Computed values

- CsSCN in Pnma, (100) surface: r²SCAN+rVV10 surface energy 0.22 J/m2